Calculated properties

## α-cristobalite SiO2(101) surface with 4.9 single silanol groups per nm², C atom (in C3H11HfO3Si; bonded to 3 H and Si; one of 3 alike) of the adsorbed product of the step Hf-O-H* + SiMe3(NMe2) → Hf-O-SiMe3* + HNMe2 (earlier: HfCl4 binds at O-H and loses Cl as HCl, then H2O replaces the grafted group's Cl with OH, releasing HCl (three times)), coverage 0.61 per nm²
r²SCAN+rVV10 results
remark: the product may have lower forms
bond length C-H: 1.09 Å
bond length C-Si: 1.86 Å
height above the adsorbate-free surface's top heavy atom: 4.3 Å

## uncovered (0001) face of ruthenium, C atom (bonded to 3 H and Si; one of 3 alike) of intact adsorbed SiMe3(OEt), coverage 0.99 per nm²
r²SCAN+rVV10 results
remark: at best metastable, as a reacted form is lower
bond length C-H: 1.09 Å
bond length C-Si: 1.87 Å
height above the adsorbate-free surface's top heavy atom: 5.2 Å